Simulation summary

With HSE06 on r2SCAN geometries, we obtain for an O atom (bonded to 1 In, 1 Ga and 2 Zn; 3.18 Å from the defect) at an O vacancy (charge +2; the missing O was bonded to 2 In and 2 Ga; nearest metals Ga at 2.2 Å, In at 2.3 Å, Ga at 2.3 Å, In at 2.7 Å and Zn at 3.0 Å) in amorphous InGaZnO4 (remark: such values missed their lab check; a learned potential made the glass; includes a lasting rearrangement of the glass) a quadrupole coupling C_Q of ¹⁷O of 3.19 MHz. Calculations on the gas-phase reaction W(nPr)F5 → WF5 + nPr with a collision-limit estimate on r2SCAN-D4//PBE0-D3(BJ) (remark: not checked against measurements) yield a log10 of an upper bound on the high-pressure rate constant in s⁻¹ (200 °C) of -1.8, a log10 of an upper bound on the high-pressure rate constant in s⁻¹ (300 °C) of 2.1 and a log10 of an upper bound on the high-pressure rate constant in s⁻¹ (400 °C) of 4.9. Calculations on the reaction Ru(C6H6)(chd)* → Ru(chd)* + C6H6* on Ru(10-15) (chd: 1,3-cyclohexadiene) with r2SCAN+rVV10//rev-vdW-DF2 (remark: the same calculation in rev-vdW-DF2 missed its lab check; no saddle, as the path falls straight to the products) yield an energy of the proposed path's top above the adsorbed reactant of 0.22 eV and an energy of the proposed path's top relative to the gas-phase reactant of -4.47 eV. Calculations on the band of the Si-Br stretch of Br bonded to Si (mixed with the motion of the slab's own bonds; 8 modes per cell) on (2×1)-reconstructed Si(100) surface with each dimer atom capped by a single Br (1.2 nm² surface cell) with r2SCAN+rVV10 (remark: less sure, as it couples to atoms that were held) yield a share of the named motion in the band of 68 %. Calculations on the reaction CH3* + H* → CH4(g) (recombinative desorption) at two bonded surface atoms (Ga-CH3 and N-H) on otherwise clean GaN(10-10), with one Al atom in the nearest like top site that isn't bonded to the site (1.32 nm² supercell) with HSE06-D3(BJ)//r2SCAN+rVV10 (remark: not checked against measurements) yield a reaction energy (to the separated products) of 1.75 eV, a reaction energy (to the adsorbed products, before desorption) of 1.46 eV and a desorption energy of the gaseous product of 0.29 eV. With r2SCAN on HSE06 geometries, we obtain for the V_O–V_O complex in alpha-quartz SiO2 (space group P3221) (charge -1, spin 1/2, about C2 symmetry, nucleus: O with 2 Si at 1.61 Å, 3.67 Å from the atom with the most spin, mean of 2 alike) a quadrupole coupling eQVzz/h of ¹⁷O of -5.34 MHz and a net spin on the atom (in its Voronoi cell) of 0.016 electrons. With r²SCAN, we obtain for C on O's site next to Lu on Hf's site in monoclinic HfO2 (space group P21/c) (charge +2, at a 3-fold site of O, C1 symmetry, local vibrational mode: the highest of 2, mainly a stretch of O-C) (remark: its lab check passed, but had no case like this) a harmonic wavenumber of 1074 cm-1, a harmonic wavenumber (¹³C in place of ¹²C at the defect's C) of 1048 cm-1 and a harmonic wavenumber (¹⁸O in place of ¹⁶O at an O 1.37 Å from the defect's C) of 1054 cm-1. Calculations on the gas-phase dissociative electron attachment e⁻ + GeCl3(dmae) → GeCl3⁻ + dmae (dmae: 2-dimethylaminoethoxo) with B2GP-PLYP-D3(BJ)//ωB97X-D3(BJ) (remark: not checked against measurements) yield a thermochemical threshold energy at 0 K of 0.17 eV.